DFT results

When the reaction O-H* + Ru(dmbd)(CO)3 → O-Ru(CO)3(dmbd·H)* (Ru(dmbd)(CO)3 = tricarbonyl(2,3-dimethylbutadiene)ruthenium) on TiN(111) + 1 ML O (next-layer N sites) + 1/3 ML H (on O) (0.93 nm² surface unit cell) is calculated with r2SCAN+rVV10 (remark: this method missed its lab check on barriers; crowded by its periodic images), the surface reaction barrier starting from the adsorbed state is 1.58 eV and the ETS − E(separated reactants) is 0.73 eV.
We ran ωB97M-V//r2SCAN+rVV10 on the reaction O-H* + SiCl4 → O-SiCl3* + HCl on amorphous HfO2 with 6.7 OH per nm² (1.19 nm² cell) (remark: r2SCAN+rVV10 missed its lab check on barriers; a lower path may exist; an adduct forms first, over the path's highest saddle; one patch of a glass that a learned potential made; the saddle may be that of another motion) and found that its surface reaction barrier starting from the adsorbed state is 0.83 eV, its transition-state energy (relative to the separated reactants, after an earlier step) is -0.70 eV and its transition-state energy of an earlier step on adsorption (relative to the separated reactants) is -0.18 eV.